Simulation summary

At the r2SCAN+U level, CoGaO4Yb (R3m) shows a hull distance of 20 meV per atom, a crystallographic density D_x of 7.21 g/cm³ and a formation energy with SOC of -2.423 eV/atom.

At the r²SCAN level, CoMnS4 (P21/c) shows a bulk elastic modulus of 106 GPa.

At the r2SCAN+rVV10 level, C14H16Ag2F6N6O8S2 (C2/m) shows a DOS effective mass m_d* of the conduction band of 5.6 m₀, a CB effective density of states at 300 K of 3.3e+20 cm⁻³, a CB1–CB2 separation of 0.16 eV, a valence-band hole effective mass of 2.9 m₀, a density-of-states mass m_d* for holes of 4.5 m₀ and a 300 K effective density of valence-band states N_V of 2.4e+20 cm⁻³.

According to r2SCAN+rVV10, CrP2RbSSe6 (C2) has a first-neighbor distance r(P–S) of 2.15 Å, a first-neighbor distance r(P–Se) of 2.18 Å, a first-neighbor distance r(Cr–Se) of 2.52 Å and a first-neighbor distance r(Rb–S) of 3.43 Å.

At the r2SCAN+rVV10 level, La3InSe2 (Immm) shows an imaginary dielectric function ε_2 (interband only) at 0.5 eV of 30, an imaginary dielectric function ε_2 (interband only) at 0.75 eV of 27, an imaginary dielectric function ε_2 (interband only) at 1 eV of 21, an imaginary dielectric function ε_2 (interband only) at 1.25 eV of 19, an imaginary dielectric function ε_2 (interband only) at 1.5 eV of 15 and an imaginary dielectric function ε_2 (interband only) at 2 eV of 8.9.

At the HSE06 level, Br6NpRbSr (P-31c) shows a computed minimum direct band gap of 3.83 eV.

At the r²SCAN level, B2O10Pb4S (P2_1/c) shows an electron effective mass of 0.80 m₀.

According to r2SCAN + SOC, Fr3Ca2I2Cl5 (I4/mmm) has a VB spin splitting of 0.00 meV, a coefficient α of the SOC-induced valence-band spin splitting of 0.00 eV Å, a SOC-induced conduction-band spin splitting of 0.00 meV and a coefficient α of the linear-in-k spin splitting in the conduction band of 0.00 eV Å.

According to r²SCAN, O12Pm6Tc (R-3) has an electron effective mass of 6.90 m₀.

At the r²SCAN level, Ag3Au4Ba2In (P-4m2) shows an absorption cross section per unit volume of a small sphere in water from 400 to 700 nm of 30 μm²/μm³ and an absorption cross section per unit volume of a small sphere in water from 700 to 1350 nm of 5.6 μm²/μm³.

According to r²SCAN, AuTiZr2 (Ama2) has a shear modulus of 59.2 GPa, a Young's modulus E of 154 GPa, a Poisson's ratio ν of 0.30, a crystallographic density D_x of 9.08 g/cm³, an inverse volume compressibility of 126 GPa and a universal elastic anisotropy index of 0.23.

At the r²SCAN level, Al2Pt9Rh (P4/mmm) shows a bulk elastic modulus of 250 GPa.

At the r²SCAN level, Ca3Sn (P6_3/m) shows a volume of 31.7 A^3/atom.

At the r²SCAN level, GeNiV (P2_1/m) shows a Ge 4p PDOS per atom integrated over occupied states of 3.3 and a barycentre of the filled part of the Ge 4p band referenced to the Fermi energy of -4.01 eV.

According to r²SCAN, HfAg2Zn (Fm-3m) has a first-neighbor distance r(Ag–Zn) of 2.82 Å and a first-neighbor distance r(Hf–Ag) of 2.82 Å.

At the r²SCAN level, O5PaV (C2/c) shows a DOS effective mass m_d* of the conduction band of 8.8 m₀, a CB effective density of states at 300 K of 6.6e+20 cm⁻³, a CB1–CB2 separation of 0.00 eV, a valence-band hole effective mass of 2.6 m₀, a density-of-states mass m_d* for holes of 4.7 m₀ and a 300 K effective density of valence-band states N_V of 2.6e+20 cm⁻³.